Computed values

We ran r2SCAN+rVV10 on Gd(OH)S·H<sub>2</sub>O in #8 and found that its formation energy is -1.7 eV per atom. When BiGaO<sub>3</sub> in #161 is calculated with HSE06, the formation energy is -1.5 eV per atom. We ran PBE on Ruddlesden-Popper Ba<sub>3</sub>S<sub>7</sub>Zr<sub>2</sub> in #139 and found that its formation energy is -1.9 eV per atom. When Fe<sub>3</sub>Li<sub>4</sub>O<sub>7</sub> in #5 is calculated with r2SCAN+U, the formation energy is -1.8 eV per atom. When CdHRh in #123 is calculated with r2SCAN, the formation energy is -0.1 eV per atom. We ran r2SCAN+rVV10 on BaBiS<sub>2</sub>Te in #11 and found that its formation energy is -1.2 eV per atom. When BaF<sub>4</sub>Ra in #166 is calculated with vdW-DF3-opt2, the formation energy is -4.0 eV per atom. We ran r2SCAN on CoS in #216 (spin polarization neglected) and found that its formation energy is -0.3 eV per atom. In experiments on CoS (P63/mmc), the formation enthalpy is -80.8 kJ/mol (298 K).